Task: estimate the PBEsol+SOC result for KAgSnCl6 in P312 (remark: doubtful: it includes the strain energy of another functional's geometry).
Answer: E_form -1.11 eV per atom

Task: estimate the PBEsol result for Rb2LiOCl in P4/mmm.
Answer: E_form -1.58 eV per atom

Task: estimate the PET-OMAD-S (machine-learned potential) result for CuCdInS3 in Cm.
Answer: E_form -0.54 eV per atom

Task: estimate the r2SCAN result for HfZr4Cu in P4/mmm.
Answer: E_form -0.03 eV per atom

Task: estimate the r2SCAN result for La2Ru2Zn in Immm.
Answer: E_form -0.27 eV per atom

Q: What does PBEsol give for MoRh in P4/mmm?
A: The E_form is -0.20 eV per atom.

Q: What does HSE06 give for Mo4CoSi in I422 (remark: doubtful: it includes the strain energy of another functional's geometry)?
A: The E_form is 0.00 eV per atom.

Q: What does PET-OMAD-S (machine-learned potential) give for Nb4V2Cu3Au in Amm2?
A: The E_form is -0.03 eV per atom.

Q: What does r2SCAN+rVV10 give for RuIr2Si2 in P-3m1?
A: The E_form is -0.59 eV per atom.

Q: What does LDA give for Au4In2Sn3BiSb2 in I-42m (remark: doubtful: it includes the strain energy of another functional's geometry)?
A: The E_form is -0.09 eV per atom.

Task: estimate the TM result for In2B2P3Sb in R3m.
Answer: E_form 0.18 eV per atom

Q: What does MACE-MPA-0 (machine-learned potential) give for MoNi2 in P6/mmm?
A: The E_form is -0.05 eV per atom.

Q: What does WC give for In2Ge2S7 in C2/m (remark: doubtful: it includes the strain energy of another functional's geometry)?
A: The E_form is -0.24 eV per atom.

Q: What does r2SCAN+rVV10 give for PbPtS3Te in P3m1?
A: The E_form is -0.26 eV per atom.

Task: estimate the PBEsol result for Ba2As in Fm-3m.
Answer: E_form -0.91 eV per atom

Q: What does HSE06 give for Ti4AuGaC2 in P-6m2?
A: The E_form is -0.82 eV per atom.

Task: estimate the SG4 result for MoIrGeSi in P4mm.
Answer: E_form -0.27 eV per atom

Q: What does mBEEF give for PtAl4Si in P4/mmm?
A: The E_form is -0.53 eV per atom.

Task: estimate the r2SCAN+D3(BJ) result for LaAuSe2 in Pnnm (remark: doubtful: it includes the strain energy of another functional's geometry).
Answer: E_form -1.46 eV per atom

Task: estimate the SOGGA11 result for InAl2As2Bi in Pm.
Answer: E_form -0.25 eV per atom

Task: estimate the r2SCAN result for YAlO3 in R-3.
Answer: E_form -3.46 eV per atom
Measurements on YAlO3 (perovskite, Pnma) find a formation enthalpy of -1813.4 kJ/mol (298 K).

Q: What does optB88-vdW give for TiSnPtS6 in P3m1?
A: The E_form is -0.83 eV per atom.

Task: estimate the LDA result for Rb2SCl4IBr in I4mm (remark: doubtful: it relaxed to a cell whose proportions differ from the given one's by over 8%).
Answer: E_form -1.39 eV per atom

Q: What does PBEsol give for Li4CuNBr2 in Immm?
A: The E_form is -0.99 eV per atom.

Task: estimate the HSE06 result for Zr4C5 in I4/m.
Answer: E_form -0.01 eV per atom

Q: What does LDA give for ZrNiCuAl in F-43m?
A: The E_form is -0.53 eV per atom.

Task: estimate the MACE-MPA-0 (machine-learned potential) result for Sc2PtAg in P4/mmm.
Answer: E_form -0.78 eV per atom

Task: estimate the mBEEF result for Sc2NbZn in P4/mmm.
Answer: E_form -0.09 eV per atom

Q: What does LDA give for MgYPt4 in F-43m?
A: The E_form is -0.92 eV per atom.

Q: What does AM05 give for Ta3Nb2Rh in P4/mmm?
A: The E_form is -0.19 eV per atom.

Task: estimate the SCAN result for Ba4TeO3 in Pm-3m (remark: doubtful: it includes the strain energy of another functional's geometry).
Answer: E_form -2.08 eV per atom

Task: estimate the PET-MAD-S 1.6 (machine-learned potential) result for Ca2Ge2Te3Se in Pm.
Answer: E_form -0.97 eV per atom